DFT results

Crystal & Space group & Functional & Result \\
\hline
tetragonal AsCs$_2$Mg$_2$Sb & #99 & r²SCAN+rVV10 & calculated smallest valence-to-conduction band separation at the same k-point 1.33 eV; bandgap calculated with spin–orbit coupling (SOC) 1.09 eV \\
PaPuMoO6 & P-31c & r²SCAN shifted to the HSE06 gap & calculated absorption onset energy minus bandgap 0.10 eV; energy at which direct absorption first reaches 10 per micrometre 1.09 eV; direct optical absorption coefficient α at λ = 589 nm 34 per μm; photovoltaic efficiency limit of a 0.5 μm film from direct optical transitions 27.3 % \\